## orthorhombic ZnAlGaSe4 in Imma
DFT-PBEsol results
density: 5.323 g/cm³
mean distance to the nearest neighbour: 2.483 Å
lattice constant a: 7.490 Å
lattice constant b: 7.496 Å
lattice constant c: 10.62 Å
mean distance from Ga to its 6 nearest neighbours: 2.577 Å